Simulation summary

When a vanadium atom occupying an Y lattice site in cubic Y2O3 (global-minimum configuration found for each charge state) is calculated with DD-r2SCAN (remark: not checked against measurements), the transition level above valence band (0/-1) is 4.73 eV, the pressure coefficient of the transition level's height above the valence band (0/-1) is 47 meV/GPa and the pressure coefficient of the transition level's depth below the conduction band (0/-1) is -18 meV/GPa.